First-principles data

SrPt4Ga2Al [R-3m, no. 166]; r2SCAN meta-GGA; interband ε2 (3 eV) 7.8; interband ε2 (5 eV) 5.8
Sc10Ge3As3 [P-62m, no. 189]; r2SCAN meta-GGA; interband ε2 (3 eV) 12; interband ε2 (5 eV) 10
Ba2Ag4GaSn3 [P-4m2, no. 115]; r2SCAN meta-GGA; interband ε2 (3 eV) 9.2; interband ε2 (5 eV) 5.6
Sc2FeIr5B2 [P4/mbm]; r2SCAN meta-GGA; interband ε2 (0.5 eV) 27; interband ε2 (0.75 eV) 14; interband ε2 (1 eV) 19; interband ε2 (1.25 eV) 20; interband ε2 (1.5 eV) 26; interband ε2 (2 eV) 26